DFT results

SiGe3O8 (space group C2), uniaxial [100] strain of +1%; r2SCAN; mean atomic volume 14.6 A^3/atom
Bi5SbSe9, 2D slab; LAK; computed Eg (direct) 1.456 eV
Y3GeN3O2 (space group Fmm2), under biaxial strain of -0.75% in the (001) plane; CHGNet 0.3.0 (machine-learned potential); mean atomic volume 13.1 A^3/atom
Hg2ZnTe3 (space group C2), uniaxial [001] strain of +0.5%; PBE0@PBE; computed Eg (direct) 1.750 eV